DFT results

At the r²SCAN level, tetragonal AlCo4Sc3 (I4/mmm) shows a volume that the moments add of 3.40 % and a magnetic deformation of 0.92 %. At the r²SCAN level, FeCoSi (Pnma) shows a volume that the moments add of 7.08 % and a magnetic deformation of 1.52 %. According to r²SCAN, tetragonal FeMn (P4/mmm) has a volume that the moments add of 28.35 % and a magnetic deformation of 5.26 %. According to r²SCAN, cubic BaO3Rh (Pm-3m) has a volume that the moments add of 1.21 % and a magnetic deformation of 0.23 %.